Computed values

Within r²SCAN on HSE06 geometries, O$_\text{i}$ in α-aluminum(III) oxide (charge +2, spin 1, about C1 symmetry, nucleus: O with 4 Al at 1.91 to 2.18 Å and 1 O at 2.11 Å, 2.11 Å from the atom with the most spin) (remark: a lower, rearranged state exists; the ground state is unsure) is found to have a ¹⁷O C$_{Q}$ of -7.24 MHz and a spin-up minus spin-down electron count in the atom's Voronoi cell of 0.523 electrons.

Within r²SCAN on r²SCAN+rVV10 geometries, a Si atom (bonded to 2 F, and to 2 Ru of the surface) of intact adsorbed SiF2 on clean (110)-oriented RuAl surface (coverage 1.00 per nm²) is found to have a Si Bader charge (ground state) of 1.92 e, a Bader charge of Si with the core hole (hole charge included) of 1.26 e and a number of electrons gained by the adsorbate on core-hole formation from Bader analysis, which overestimates the charge transfer of 1.50.

F$_\text{O}$ in ferroelectric orthorhombic hafnium(IV) oxide (charge 0, spin 1/2, on the O site with 3 Hf at a mean 2.10 Å, about C1 symmetry, nucleus: Hf with 7 O at 2.03 to 2.27 Å, 5.77 Å from the atom with the most spin) was studied in r²SCAN on HSE06 geometries (remark: this charge is never the stable one; the electron may be partly the host's own), where its spin-up minus spin-down electron count in the atom's Voronoi cell equals 0.004 electrons.

Within r²SCAN + T-matrix and Boltzmann transport, Sn$_\text{P}$ in 3C-gallium monophosphide (charge -1, no free-carrier scattering, 1e20 defects/cm³, 300 K, relaxation-time approximation) (remark: this method missed its lab check on dopants that give free carriers; the defect's scattering is probably a little low) is found to have a frequency below which phonons contribute 50% of κ$_{L}$ of 1.4 THz and a phonon mean-free-path threshold below which 50% of heat conduction occurs of 470 nm.

the reaction CNH2* → NH2* + C* on Ru/Si-terminated CsCl-type RuSi(110) was studied in RPBE//rev-vdW-DF2 (remark: not checked against measurements), where its reaction energy with each species adsorbed separately equals 0.54 eV.

The reaction SiHCl3(g) → SiHCl2* + Cl* (dissociative adsorption) at two neighbouring rebonded atoms at a step's foot (bare Ge and bare Ge) on stepped silicon (001)-(2×1) surface, rebonded SB edge structure, all other surface sites capped by H (4.73 nm² cell) was studied in transition-state theory on rev-vdW-DF2//r²SCAN+rVV10 (remark: r2SCAN+rVV10 missed its lab check on barriers), where its log10[k(800 °C)/s⁻¹], starting from the adsorbed state equals 11.5 and its log10[k(1000 °C)/s⁻¹], starting from the adsorbed state equals 11.6.

Within scalar-relativistic r²SCAN, the Co + Os system (two neutral atoms in free space) (lowest electronic state found) is found to have a HOMO level at 1.4 Å separation of -4.08 eV, a HOMO level at 1.5 Å separation of -4.50 eV, a HOMO level at 1.6 Å separation of -4.55 eV, a HOMO level at 1.8 Å separation of -4.68 eV and a HOMO level at 2 Å separation of -4.07 eV.

Within PBE0-D3(BJ)//ωB97X-D3(BJ), dissociative attachment (e + AsN → As⁻ + N, gas phase) (parent molecule: arsenic mononitride) (remark: not checked against measurements) is found to have a thermochemical threshold at 0 K of 3.74 eV.

The H-N pair (interstitial H and interstitial N) in Al [Fm-3m] (108-site supercell) was studied in PBEsol on rescaled r²SCAN geometries (remark: not checked against measurements; takes r2SCAN's k-mesh correction, which is too large for this functional; only an order of magnitude, with no vibrational entropy), where its log₁₀ K$_{pair}$ at 100 °C (dilute-limit equilibrium ratio of pair concentration to the product of isolated-solute concentrations, all per host atom) equals 2.4 and its log₁₀ K$_{pair}$ at 400 °C (dilute-limit equilibrium ratio of pair concentration to the product of isolated-solute concentrations, all per host atom) equals 1.8.

gaseous MoCl3Br⁺ (doublet, cation of: bromotrichloromolybdenum) was studied in ωB97X-D3(BJ), where its Hirshfeld partial charge on molybdenum equals 0.73 e, its Hirshfeld atomic charge of each Cl equals 0.05 e, its Hirshfeld partial charge on bromine equals 0.12 e, its Hirshfeld spin density on Mo equals 0.74, its Hirshfeld spin population per Cl atom equals 0.07 and its Hirshfeld spin density on Br equals 0.07.

Trimethylaluminium adsorbed on a full inhibitor layer of (dimethylamino)trimethylsilane (bound by SiMe3(NMe2) + H* → SiC3H9* + C2H7N; 2.8 per nm²) on amorphous SiO2 with 4.1 OH per nm² (1.45 nm² cell) was studied in optB88-vdW//r²SCAN+rVV10 (remark: not checked against measurements; one patch of a glass that a learned potential made; the slab has a lower form), where its ΔE$_{ads}$ for the molecularly adsorbed state (negative = stable) equals -0.68 eV.

Zn:Hf$_{0.5}$Zr$_{0.5}$O$_{2}$ in the non-polar Pbcn phase, with Zn on 3.12% of cation sites and compensating V_O on 1.56% of O sites (stress-free, one quasi-random Zr16Hf15ZnO63 cell) was studied in r²SCAN+rVV10, where its volume per cation site equals 36.37 Å^3.